Simulation summary

compound	space group	system	method	result
SiGe	Cm	-	r²SCAN	a-axis lattice constant 13.01 angstrom; b-axis length 3.924 angstrom; cell length c 5.550 angstrom; density 3.914 g/cm3; mean NN distance 2.381 angstrom; cell angle beta (conventional cell) 115.2 deg
HfVN2	P-6m2	+2.4% biaxial strain parallel to (0001), zero out-of-plane strain	GGA-PBEsol	N(E) within ~0.2 eV of E_F 0.535 states/eV per atom; mean carrier speed at the Fermi energy 3.073 10⁵ m/s; E_strain 23.06 meV/atom; average in-plane stress (tensile positive) 14.82 GPa